First-principles data

interstitial O in amorphous In-Ga-Zn oxide (In:Ga:Zn = 4:2:3), charge -1, with O bonded to Zn at 1.98 Å, In at 2.17 Å, In at 2.32 Å, In at 2.57 Å / r²SCAN (remark: a learned potential made the glass) / QTAIM charge of that O atom: -1.05 e
O at an interstitial site in amorphous In-Ga-Zn oxide (In:Ga:Zn = 1:2:1 at. ratio), charge -1, with O bonded to Ga at 1.98 Å, Zn at 2.04 Å, Ga at 2.06 Å / r²SCAN (remark: a learned potential made the glass; a lower form of another sort isn't counted) / QTAIM charge of that O atom: -1.04 e
O interstitial in amorphous In-Zn-O (In:Zn = 5:1), charge -1, with O bonded to In at 2.15 Å, In at 2.17 Å, In at 2.19 Å, In at 2.35 Å / r²SCAN (remark: a learned potential made the glass; a lower form of another sort isn't counted) / QTAIM charge of that O atom: -1.18 e
O interstitial in amorphous Ga-Zn-O (Ga:Zn = 1:2), -1 charge state, O coordinated to one Ga at 1.95 Å and two Zn at 2.02 and 2.22 Å / r²SCAN (remark: a learned potential made the glass) / QTAIM charge of that O atom: -0.90 e
oxygen interstitial (O_i) in amorphous Ga2O3, charge -1, with O bonded to Ga at 1.84 Å, Ga at 1.86 Å / r²SCAN (remark: a learned potential made the glass) / QTAIM charge of that O atom: -1.01 e
O at an interstitial site in amorphous In-Ga-Zn oxide (In:Ga:Zn = 2:1:2 at. ratio), charge -1, with O bonded to Zn at 1.89 Å, Zn at 1.92 Å, Zn at 2.00 Å, In at 2.43 Å / r²SCAN (remark: a learned potential made the glass; a lower form of another sort isn't counted; the holes would rather be in the valence band) / QTAIM charge of that O atom: -1.15 e
interstitial O in amorphous InGaZnO4, charge -1, with O bonded to Ga at 2.02 Å, Zn at 2.02 Å, Zn at 2.11 Å / r²SCAN (remark: a learned potential made the glass) / QTAIM charge of that O atom: -0.95 e
interstitial O in amorphous In-Ga-Zn oxide (In:Ga:Zn = 3:1:2), charge -1, with O bonded to Ga at 1.92 Å, Ga at 1.96 Å, Zn at 2.00 Å / r²SCAN (remark: a learned potential made the glass) / QTAIM charge of that O atom: -1.13 e